Relaxed structures from a DFT study of a Ga vacancy near the interface of SiO2 on the polar faces of GaN

They can include metastable forms and reference structures, such as a clean host or a free molecule. Learned potentials proposed many of the starting structures, and made any amorphous part.

A periodic cell (Ga78H6N75O73Si33, net moment 1 μB), relaxed in HSE06:
265
Lattice="11.4786 0 0 -0.4415 11.4701 0 0.483 -0.349 25.1699" pbc="T T T"
N 8.598 7.187 0.52
N 5.61 7.892 0.482
N 9.431 4.156 0.7
N 6.257 4.902 0.727
N 0.188 6.492 0.726
N 7.771 10.358 0.849
N 4.627 11.248 0.814
N 1.965 0.297 0.91
N 10.384 1.15 0.931
N 7.236 1.917 0.896
N 1.074 3.433 0.877
N 3.202 5.907 0.854
N 10.784 9.552 0.89
N 4.105 2.74 1.009
Ga 8.066 5.43 1.266
Ga 10.329 7.729 1.321
Ga 7.184 8.524 1.307
Ga 11.187 4.75 1.375
Ga 5.036 6.329 1.4
Ga 6.962 0.139 1.532
Ga 0.641 1.635 1.523
Ga 9.056 2.423 1.454
Ga 5.905 3.209 1.52
Ga 2.787 4.109 1.476
Ga 1.852 7.352 1.486
Ga 1.201 9.809 1.49
Ga 9.543 10.848 1.538
Ga 3.576 0.999 1.615
N 11.187 4.734 3.339
N 8.1 5.5 3.253
N 5.036 6.288 3.34
N 10.297 7.78 3.303
N 7.227 8.546 3.274
N 6.8 0.146 3.418
N 0.631 1.686 3.446
N 8.995 2.44 3.4
N 5.912 3.213 3.437
N 2.811 4.013 3.406
N 1.917 7.054 3.439
N 1.045 10.096 3.448
N 3.7 0.935 3.49
N 4.134 9.352 3.474
N 9.449 10.847 3.456
Ga 1.041 3.49 4.026
Ga 9.417 4.25 3.98
Ga 6.353 5.03 3.997
Ga 3.265 5.81 4.007
Ga 0.152 6.526 3.992
Ga 8.536 7.275 3.952
Ga 5.43 8.102 3.969
Ga 2.421 8.85 4.049
Ga 10.779 9.546 4.028
Ga 7.677 10.301 4.025
Ga 1.918 0.379 4.087
Ga 10.331 1.173 4.057
Ga 7.234 1.937 4.058
Ga 4.132 2.74 4.074
Ga 4.575 11.061 4.056
N 9.407 4.253 5.936
N 6.349 5.015 5.949
N 8.54 7.285 5.925
N 1.924 0.409 6.021
N 10.325 1.179 6.006
N 7.221 1.94 5.986
N 4.126 2.728 6.008
N 1.034 3.479 5.965
N 3.28 5.783 5.953
N 0.15 6.529 5.954
N 5.485 8.053 5.97
N 2.374 8.846 6.024
N 10.767 9.57 5.977
N 7.673 10.333 5.973
N 4.594 11.135 6.022
Ga 6.802 0.15 6.619
Ga 3.694 0.923 6.608
Ga 0.622 1.698 6.627
Ga 8.985 2.468 6.583
Ga 5.908 3.242 6.602
Ga 2.791 4.025 6.591
Ga 11.176 4.745 6.571
Ga 8.093 5.521 6.621
Ga 5.035 6.289 6.617
Ga 1.942 7.05 6.559
Ga 10.295 7.799 6.588
Ga 7.229 8.552 6.621
Ga 4.16 9.325 6.604
Ga 1.042 10.091 6.642
Ga 9.446 10.838 6.6
N 8.967 2.462 8.516
N 5.892 3.245 8.547
N 2.763 4.034 8.525
N 11.165 4.735 8.514
N 1.96 7.049 8.49
N 10.29 7.809 8.539
N 9.466 10.836 8.549
N 6.814 0.155 8.57
N 3.682 0.926 8.553
N 0.637 1.694 8.592
N 8.073 5.515 8.594
N 5.035 6.283 8.581
N 7.243 8.568 8.586
N 4.172 9.327 8.597
N 1.044 10.106 8.613
Ga 0.189 6.54 9.047
Ga 10.3 1.183 9.091
Ga 4.09 2.751 9.088
Ga 4.588 11.146 9.143
Ga 1.954 0.403 9.241
Ga 7.206 1.959 9.175
Ga 1.023 3.51 9.189
Ga 9.407 4.228 9.181
Ga 3.259 5.794 9.212
Ga 8.547 7.291 9.243
Ga 5.501 8.039 9.243
Ga 2.375 8.806 9.17
Ga 10.772 9.557 9.247
Ga 7.709 10.351 9.216
Ga 6.304 5.003 9.284
N 0.247 6.543 10.917
N 10.3 1.192 10.992
N 4.022 2.786 10.966
N 7.165 1.964 11.122
N 9.392 4.203 11.126
N 3.27 5.796 11.132
N 2.409 8.82 11.121
N 4.562 11.175 11.112
N 0.957 3.504 11.201
N 8.539 7.276 11.222
N 7.766 10.38 11.155
N 1.97 0.426 11.323
N 6.245 4.978 11.301
N 5.514 8.067 11.27
N 10.809 9.493 11.251
Ga 4.163 9.369 11.489
Ga 0.545 1.672 11.552
Ga 11.13 4.874 11.648
Ga 6.822 0.165 11.731
Ga 3.793 1.068 11.745
Ga 8.958 2.412 11.744
Ga 5.757 3.137 11.733
Ga 10.374 7.624 11.7
Ga 2.772 4.039 11.807
Ga 8.051 5.459 11.811
Ga 1.929 7.023 11.815
Ga 9.554 10.89 11.765
Ga 7.296 8.632 11.919
Ga 1.097 10.038 11.915
Ga 4.937 6.297 12.012
O 10.647 6.04 13.118
O 4.896 2.052 13.197
H 2.755 3.951 13.335
H 1.728 6.898 13.327
O 10.74 0.038 13.356
O 6.104 11.195 13.434
O 8.877 1.907 13.479
O 8.195 5.299 13.601
O 1.383 9.633 13.644
O 7.432 8.927 13.717
O 4.724 6.426 13.841
Si 9.703 0.821 14.342
Si 9.614 5.555 14.288
Si 6.973 10.301 14.445
Si 4.935 2.406 14.796
O 6.018 3.621 14.913
Si 2.284 9.46 14.941
O 3.434 10.62 14.883
O 10.135 4.204 14.982
O 8.268 11.157 14.958
O 3.055 8.045 15.082
Si 3.865 6.649 15.19
O 3.475 2.857 15.315
O 2.782 5.428 15.378
O 9.598 6.77 15.359
O 10.528 1.619 15.494
O 5.411 1.149 15.671
O 0.951 3.426 15.717
O 5.931 10.115 15.69
Si 10.857 3.137 15.949
Si 2.462 3.949 15.946
Si 4.629 11.051 15.892
O 7.317 5.785 16.081
Si 6.733 4.263 16.215
O 1.388 9.674 16.253
Si 8.457 6.888 16.481
O 4.732 6.715 16.606
O 7.86 3.241 16.743
O 8.06 8.451 16.671
O 10.296 9.909 16.737
O 5.587 4.374 17.359
Si 0.276 9.581 17.379
Si 8.859 9.641 17.436
O 4.084 10.892 17.402
O 10.314 3.298 17.49
O 2.632 3.981 17.535
O 7.9 10.917 17.677
Si 5.21 5.856 17.915
O 9.032 6.438 17.924
O 0.258 8.073 18.009
Si 8.792 3.146 18.071
O 0.649 10.714 18.493
O 8.559 1.752 18.846
O 6.531 6.338 18.778
Si 4.744 -0.041 18.896
Si 2.646 4.809 18.901
O 9.292 9.218 18.949
Si 7.872 0.301 18.973
O 3.986 5.724 18.964
O 1.345 5.772 19.016
O 6.281 0.397 19.084
O 8.327 4.295 19.125
Si 8.08 5.899 19.116
O 3.845 1.272 19.193
Si 0.835 7.28 19.295
O 2.143 8.133 19.714
O 3.905 10.175 19.861
Si 0.985 -0.179 20.002
O 2.688 3.656 20.025
O 1.474 1.346 20.197
Si 2.929 2.081 20.264
Si 9.278 10.076 20.321
O 7.936 10.984 20.317
O 8.585 6.53 20.512
O 11.18 7.193 20.462
O 10.498 11.118 20.488
Si 2.706 9.364 20.568
O 1.504 10.381 20.934
Si 9.778 7.346 21.245
O 9.362 8.908 21.419
O 3.7 2.034 21.679
O 3.189 8.734 21.97
O 5.538 0.225 22.192
Si 4.766 1.526 22.768
O 9.864 6.799 22.798
O 5.734 8.459 22.95
Ga 5.796 10.251 22.963
O 0.987 7.593 23.204
Si 2.345 8.423 23.311
O 5.636 2.756 23.414
O 7.357 6.359 23.527
O 10.027 2.125 23.623
O 8.416 4.093 23.565
O 11.104 4.554 23.555
O 2.42 5.094 23.615
O 1.288 0.786 23.709
O 5.099 5.821 23.692
O 7.277 10.977 23.681
O 9.916 10.586 23.831
Ga 0.758 5.903 23.927
O 8.312 8.571 23.854
O 3.853 0.863 23.98
Si 9.88 3.655 24.048
Ga 6.659 4.255 23.961
Si 8.777 7.042 23.965
Si 6.024 7.257 23.97
O 2.115 9.886 23.982
Ga 11.023 0.761 24.145
Si 2.518 0.001 24.324
Si 3.574 5.901 24.324
O 3.342 7.527 24.259
Si 8.473 10.105 24.265
H 7.716 1.525 25.044
H 1.587 3.063 25.026
H 11.269 9.302 25.045
N 4.859 10.352 24.991
H 4.613 2.343 25.163

A periodic cell (Ga78H6N75O73Si33, charge -1, net moment 2 μB), relaxed in HSE06:
265
Lattice="11.4786 0 0 -0.4415 11.4701 0 0.483 -0.349 25.1699" pbc="T T T"
N 8.516 7.253 0.552
Si 4.308 9.334 0.569
N 9.43 4.128 0.703
N 0.197 6.493 0.71
N 1.981 0.325 0.845
N 1.073 3.406 0.846
N 6.265 4.912 0.78
N 3.255 5.712 0.767
N 10.384 1.105 0.889
N 7.224 1.86 0.924
N 10.838 9.521 0.882
N 7.744 10.328 0.885
N 4.156 2.611 0.962
N 5.373 8.12 1.103
N 2.63 8.824 1.099
Ga 8.056 5.43 1.239
Ga 11.182 4.712 1.34
Ga 10.299 7.702 1.294
N 4.584 10.89 1.259
Ga 9.032 2.374 1.427
Ga 2.847 3.942 1.425
Ga 5.028 6.275 1.359
Ga 1.959 6.988 1.408
Ga 7.193 8.526 1.391
Ga 6.786 0.06 1.502
Ga 3.758 0.797 1.492
Ga 0.649 1.619 1.454
Ga 5.922 3.186 1.494
Ga 1.142 10.024 1.477
Ga 9.503 10.82 1.497
N 11.2 4.7 3.316
N 8.117 5.476 3.264
N 10.315 7.748 3.294
N 0.637 1.644 3.399
N 9.016 2.411 3.389
N 5.919 3.167 3.439
N 2.817 3.956 3.377
N 5.029 6.21 3.362
N 1.928 6.996 3.374
N 7.283 8.523 3.368
N 1.055 10.055 3.413
N 9.469 10.815 3.434
N 6.847 0.125 3.458
N 3.692 0.906 3.453
N 4.151 9.296 3.686
Ga 5.515 7.981 3.94
Ga 1.943 0.37 4.047
Ga 10.343 1.143 4.021
Ga 7.255 1.908 4.038
Ga 4.136 2.688 4.036
Ga 1.05 3.444 3.983
Ga 9.427 4.217 3.95
Ga 6.366 4.971 3.975
Ga 3.278 5.734 3.994
Ga 0.153 6.479 3.958
Ga 8.569 7.23 3.97
Ga 2.346 8.768 4.033
Ga 10.769 9.513 4.004
Ga 7.699 10.294 4.036
Ga 4.614 11.122 3.999
N 1.034 3.444 5.934
N 9.416 4.226 5.921
N 6.353 4.984 5.946
N 3.269 5.742 5.946
N 0.16 6.498 5.932
N 8.554 7.252 5.944
N 1.923 0.372 5.991
N 10.328 1.148 5.984
N 7.222 1.918 5.983
N 4.12 2.694 5.995
N 5.483 8.02 5.958
N 2.374 8.806 5.991
N 10.777 9.538 5.958
N 7.684 10.309 5.991
N 4.592 11.1 5.998
Ga 1.942 7.007 6.549
Ga 6.803 0.127 6.595
Ga 3.691 0.891 6.584
Ga 0.623 1.668 6.595
Ga 8.986 2.443 6.553
Ga 5.903 3.213 6.579
Ga 2.782 3.98 6.578
Ga 11.183 4.708 6.55
Ga 8.096 5.486 6.606
Ga 5.032 6.249 6.595
Ga 10.306 7.769 6.578
Ga 7.235 8.525 6.603
Ga 4.166 9.298 6.585
Ga 1.043 10.068 6.623
Ga 9.455 10.812 6.584
N 3.667 0.898 8.54
N 8.957 2.449 8.489
N 5.874 3.225 8.532
N 2.739 4.003 8.523
N 11.167 4.704 8.503
N 1.955 7.028 8.478
N 10.293 7.787 8.533
N 9.466 10.809 8.535
N 6.801 0.134 8.559
N 0.629 1.668 8.558
N 8.064 5.496 8.584
N 5.02 6.258 8.567
N 7.233 8.547 8.575
N 4.16 9.304 8.581
N 1.04 10.084 8.598
Ga 10.294 1.169 9.044
Ga 0.185 6.507 9.031
Ga 7.196 1.945 9.142
Ga 4.076 2.725 9.068
Ga 4.576 11.126 9.126
Ga 1.932 0.392 9.239
Ga 1.002 3.459 9.209
Ga 9.401 4.213 9.156
Ga 3.247 5.761 9.2
Ga 8.54 7.272 9.222
Ga 5.491 8.014 9.221
Ga 2.366 8.784 9.155
Ga 10.769 9.535 9.234
Ga 7.703 10.333 9.189
Ga 6.294 4.98 9.262
N 10.252 1.189 10.925
N 0.238 6.52 10.901
N 3.998 2.765 10.95
N 7.142 1.962 11.091
N 9.373 4.21 11.103
N 3.248 5.767 11.125
N 2.396 8.799 11.109
N 7.76 10.372 11.141
N 4.548 11.156 11.111
N 0.913 3.44 11.238
N 8.526 7.272 11.202
N 5.502 8.05 11.248
N 1.942 0.41 11.306
N 6.23 4.965 11.283
N 10.799 9.488 11.263
Ga 4.151 9.346 11.469
Ga 11.116 4.853 11.639
Ga 6.812 0.165 11.693
Ga 3.762 1.051 11.721
Ga 0.457 1.587 11.699
Ga 8.934 2.417 11.684
Ga 5.733 3.128 11.718
Ga 10.363 7.604 11.689
Ga 9.553 10.91 11.707
Ga 2.737 4.003 11.803
Ga 8.032 5.456 11.792
Ga 1.915 7.001 11.8
Ga 7.283 8.623 11.896
Ga 1.103 10.03 11.904
Ga 4.923 6.278 11.992
O 10.622 6.079 13.088
O 10.918 0.308 13.226
O 4.883 2.107 13.198
H 2.746 3.944 13.333
H 1.702 6.921 13.314
O 6.612 -0.16 13.429
O 8.92 1.995 13.446
O 8.175 5.344 13.588
O 7.378 8.953 13.692
O 1.402 9.719 13.65
O 4.737 6.431 13.82
Si 9.788 0.928 14.273
Si 9.594 5.61 14.269
Si 7.027 10.367 14.399
Si 4.938 2.488 14.789
O 8.435 11.142 14.771
O 6.007 3.716 14.89
O 10.143 4.264 14.946
Si 2.33 9.521 14.927
O 3.496 10.668 14.858
O 3.096 8.101 14.997
Si 3.875 6.696 15.159
O 3.486 2.929 15.343
O 9.589 6.825 15.337
O 2.776 5.494 15.355
O 10.537 1.692 15.489
O 5.436 1.238 15.66
O 0.957 3.488 15.684
O 6.019 10.251 15.683
Si 10.865 3.218 15.933
Si 2.459 4.024 15.946
Si 4.675 11.136 15.878
O 7.283 5.914 16.047
Si 6.719 4.384 16.183
O 1.461 9.689 16.263
Si 8.446 6.991 16.456
O 4.715 6.794 16.586
O 8.098 8.569 16.618
O 7.877 3.391 16.693
O 10.37 9.957 16.691
O 5.577 4.467 17.334
Si 0.328 9.602 17.377
Si 8.922 9.743 17.388
O 4.085 10.972 17.367
O 10.321 3.411 17.463
O 2.575 4.088 17.536
O 8 11.055 17.583
Si 5.187 5.942 17.906
O 8.997 6.551 17.907
Si 8.79 3.281 18.035
O 0.267 8.093 17.998
O 0.691 10.726 18.496
O 8.543 1.88 18.773
O 6.504 6.437 18.758
Si 4.773 -0.004 18.882
Si 7.908 0.409 18.884
Si 2.623 4.881 18.925
O 3.955 5.812 18.941
O 9.325 9.332 18.906
O 6.317 0.435 18.97
O 8.321 4.412 19.098
O 1.312 5.822 19.109
Si 8.056 6.015 19.115
O 3.895 1.306 19.246
Si 0.79 7.342 19.342
O 2.102 8.198 19.732
O 3.942 10.168 19.785
Si 1.034 -0.136 19.998
O 2.731 3.703 20.012
O 1.476 1.409 20.123
O 7.988 11.14 20.232
Si 2.933 2.124 20.278
Si 9.286 10.188 20.283
O 8.546 6.641 20.507
O 11.102 7.324 20.473
O 10.556 11.158 20.495
Si 2.752 9.404 20.562
O 1.598 10.477 20.934
Si 9.701 7.484 21.287
O 9.247 9.041 21.386
O 3.587 2.059 21.744
O 3.267 8.744 21.934
O 5.535 0.284 21.961
Si 4.735 1.488 22.722
O 9.75 7.067 22.849
O 1.061 7.468 23.049
Si 2.453 8.24 23.248
Ga 5.528 10.595 23.231
O 10.49 2.239 23.543
O 5.631 2.509 23.537
O 4.953 5.047 23.48
O 1.274 0.482 23.604
O 10.752 4.824 23.554
O 7.413 6.024 23.598
O 8.272 3.523 23.69
O 2.247 4.833 23.696
O 9.748 10.525 23.826
O 7.15 11.065 23.812
O 3.928 0.515 23.852
Ga 6.621 4.344 23.906
Ga 0.717 5.853 23.867
Si 8.529 7.043 23.945
O 7.917 8.553 23.858
Si 9.826 3.606 24.032
O 3.382 7.165 24.046
Ga 11.014 0.651 24.095
Si 3.624 5.529 24.146
O 4.858 9.237 24.13
O 2.112 9.639 24.064
Si 2.531 -0.205 24.259
Si 8.297 10.054 24.287
H 1.597 3.082 24.994
H 11.313 9.256 25.034
H 7.665 1.525 25.071
H 4.776 2.287 25.106

A periodic cell (Ga78H6N75O73Si33, charge -2, net moment 1 μB), relaxed in HSE06:
265
Lattice="11.4786 0 0 -0.4415 11.4701 0 0.483 -0.349 25.1699" pbc="T T T"
N 8.53 7.271 0.548
N 9.451 4.152 0.703
N 0.222 6.512 0.718
Si 4.232 9.339 0.67
N 1.99 0.339 0.846
N 6.282 4.934 0.78
N 3.273 5.736 0.762
N 10.4 1.126 0.892
N 7.246 1.889 0.919
N 1.089 3.424 0.855
N 10.858 9.543 0.884
N 7.77 10.352 0.883
N 4.169 2.637 0.961
N 5.393 8.15 1.13
Ga 8.073 5.452 1.236
Ga 11.207 4.74 1.342
Ga 5.043 6.311 1.349
Ga 10.324 7.725 1.285
N 2.663 8.851 1.271
N 4.609 10.926 1.292
Ga 9.052 2.396 1.424
Ga 2.862 3.975 1.423
Ga 2.006 7.074 1.396
Ga 7.199 8.553 1.379
Ga 6.802 0.082 1.483
Ga 3.771 0.815 1.482
Ga 0.67 1.632 1.454
Ga 5.936 3.207 1.488
Ga 1.201 10.006 1.47
Ga 9.53 10.835 1.496
N 11.211 4.714 3.322
N 8.135 5.493 3.265
N 10.332 7.766 3.293
N 0.649 1.668 3.403
N 9.034 2.431 3.389
N 5.939 3.183 3.437
N 2.835 3.971 3.379
N 5.045 6.219 3.362
N 1.933 6.981 3.388
N 7.312 8.543 3.366
N 1.046 10.091 3.428
N 9.484 10.837 3.436
N 6.878 0.15 3.452
N 3.698 0.931 3.454
N 4.183 9.31 3.731
Ga 9.443 4.234 3.946
Ga 5.538 7.995 3.904
Ga 2.372 8.785 3.922
Ga 4.634 11.141 3.943
Ga 1.953 0.386 4.04
Ga 10.361 1.161 4.015
Ga 7.276 1.926 4.031
Ga 4.154 2.705 4.024
Ga 1.067 3.464 3.977
Ga 6.383 4.988 3.967
Ga 3.291 5.754 3.985
Ga 0.171 6.497 3.95
Ga 8.59 7.249 3.961
Ga 10.785 9.535 3.999
Ga 7.717 10.314 4.027
N 1.055 3.464 5.938
N 9.434 4.24 5.924
N 6.378 5 5.945
N 3.294 5.763 5.943
N 0.173 6.518 5.933
N 8.573 7.267 5.943
N 5.511 8.035 5.948
N 1.941 0.397 5.995
N 10.35 1.168 5.987
N 7.249 1.937 5.983
N 4.149 2.716 5.988
N 2.389 8.824 5.956
N 10.787 9.557 5.962
N 7.707 10.328 5.99
N 4.616 11.121 5.977
Ga 11.2 4.733 6.534
Ga 1.963 7.038 6.517
Ga 4.177 9.314 6.536
Ga 6.822 0.142 6.576
Ga 3.719 0.908 6.553
Ga 0.643 1.686 6.588
Ga 9.01 2.457 6.554
Ga 5.929 3.23 6.568
Ga 2.812 4.003 6.554
Ga 8.118 5.504 6.6
Ga 5.056 6.271 6.576
Ga 10.323 7.788 6.568
Ga 7.254 8.543 6.588
Ga 1.069 10.076 6.585
Ga 9.474 10.833 6.58
N 6.83 0.153 8.547
N 3.7 0.921 8.517
N 8.989 2.459 8.503
N 5.908 3.242 8.528
N 2.78 4.03 8.5
N 11.183 4.733 8.491
N 1.977 7.048 8.461
N 10.311 7.807 8.527
N 9.488 10.835 8.539
N 0.654 1.692 8.573
N 8.092 5.511 8.587
N 5.051 6.278 8.556
N 7.259 8.565 8.569
N 4.185 9.322 8.559
N 1.064 10.099 8.576
Ga 4.108 2.744 9.046
Ga 0.209 6.536 9.015
Ga 10.318 1.18 9.065
Ga 7.222 1.956 9.139
Ga 2.393 8.805 9.129
Ga 4.604 11.141 9.094
Ga 1.974 0.397 9.189
Ga 1.042 3.511 9.15
Ga 9.427 4.226 9.155
Ga 3.277 5.791 9.173
Ga 8.562 7.291 9.214
Ga 5.514 8.037 9.2
Ga 10.793 9.557 9.216
Ga 7.724 10.349 9.182
Ga 6.319 5 9.25
N 4.033 2.788 10.931
N 0.259 6.547 10.89
N 10.316 1.198 10.976
N 7.177 1.97 11.095
N 9.405 4.21 11.111
N 3.282 5.801 11.101
N 2.419 8.825 11.092
N 7.779 10.386 11.133
N 4.573 11.178 11.078
N 0.972 3.516 11.173
N 8.549 7.287 11.202
N 5.525 8.071 11.24
N 10.823 9.501 11.227
N 1.984 0.429 11.289
N 6.255 4.983 11.28
Ga 4.176 9.372 11.444
Ga 0.568 1.685 11.497
Ga 11.142 4.883 11.622
Ga 6.832 0.17 11.693
Ga 3.803 1.071 11.701
Ga 8.969 2.417 11.714
Ga 5.767 3.143 11.7
Ga 10.387 7.633 11.667
Ga 9.565 10.895 11.743
Ga 2.788 4.043 11.772
Ga 8.06 5.469 11.781
Ga 1.942 7.028 11.779
Ga 7.302 8.641 11.895
Ga 1.111 10.046 11.882
Ga 4.947 6.305 11.981
O 10.65 6.072 13.092
O 4.89 2.099 13.179
H 2.768 3.962 13.302
H 1.736 6.916 13.292
O 10.721 0.029 13.352
O 6.097 11.231 13.403
O 8.879 1.926 13.454
O 8.192 5.339 13.578
O 1.368 9.67 13.624
O 7.395 8.951 13.699
O 4.72 6.443 13.814
Si 9.692 0.836 14.321
Si 9.613 5.593 14.26
Si 6.947 10.331 14.423
Si 4.929 2.468 14.773
O 6.002 3.692 14.881
O 10.141 4.233 14.93
Si 2.276 9.503 14.917
O 3.408 10.683 14.857
O 8.246 11.182 14.937
O 3.069 8.097 15.02
Si 3.854 6.69 15.154
O 3.478 2.918 15.323
O 2.76 5.477 15.343
O 9.593 6.798 15.343
O 10.512 1.649 15.472
O 5.413 1.206 15.636
O 0.947 3.448 15.673
O 5.896 10.165 15.666
Si 10.849 3.171 15.911
Si 2.443 4.004 15.933
Si 4.602 11.116 15.871
O 7.276 5.887 16.037
Si 6.71 4.359 16.176
O 1.394 9.674 16.243
Si 8.438 6.963 16.45
O 4.7 6.77 16.58
O 8.069 8.536 16.613
O 7.863 3.362 16.688
O 10.318 9.958 16.702
O 5.564 4.443 17.322
O 10.307 3.37 17.445
Si 0.281 9.604 17.378
Si 8.869 9.723 17.392
O 4.03 10.983 17.366
O 2.559 4.072 17.523
O 7.918 11.009 17.607
Si 5.175 5.917 17.898
O 8.988 6.524 17.901
Si 8.779 3.248 18.026
O 0.236 8.098 18.008
O 0.661 10.735 18.484
O 6.495 6.405 18.749
O 8.525 1.849 18.765
Si 4.73 0.001 18.882
Si 7.862 0.389 18.901
Si 2.601 4.867 18.914
O 3.943 5.785 18.933
O 9.28 9.312 18.907
O 6.272 0.445 18.98
O 8.317 4.384 19.088
O 1.296 5.82 19.081
Si 8.049 5.988 19.111
O 3.854 1.314 19.23
Si 0.776 7.338 19.342
O 2.092 8.185 19.73
O 3.901 10.174 19.777
Si 1.004 -0.144 19.997
O 2.689 3.695 20.008
O 1.455 1.397 20.146
O 7.95 11.122 20.245
Si 2.911 2.12 20.29
Si 9.252 10.173 20.284
O 8.539 6.618 20.5
O 11.091 7.304 20.473
O 10.518 11.153 20.473
Si 2.729 9.396 20.57
O 1.554 10.452 20.926
Si 9.69 7.466 21.289
O 9.237 9.023 21.38
O 3.607 2.058 21.731
O 3.272 8.752 21.93
O 5.523 0.244 21.989
Si 4.751 1.482 22.724
O 9.74 7.055 22.846
O 1.079 7.485 23.068
Si 2.48 8.258 23.27
Ga 5.485 10.584 23.31
O 10.482 2.255 23.539
O 5.666 2.499 23.517
O 10.788 4.836 23.548
O 4.957 5.014 23.468
O 1.281 0.529 23.608
O 7.392 6.062 23.603
O 8.294 3.576 23.679
O 2.259 4.822 23.705
O 9.736 10.568 23.797
O 7.126 11.071 23.835
O 3.924 0.551 23.865
Ga 6.633 4.367 23.911
Ga 0.748 5.87 23.888
O 7.936 8.578 23.853
Si 9.847 3.634 24.032
O 3.415 7.146 23.991
Si 8.527 7.063 23.953
O 2.087 9.677 24.016
Ga 11.023 0.676 24.101
Si 3.64 5.528 24.141
O 4.779 9.252 24.203
Si 2.529 -0.183 24.262
Si 8.299 10.081 24.288
H 1.616 3.104 25.002
H 11.345 9.272 25.035
H 7.683 1.553 25.066
H 4.784 2.309 25.107
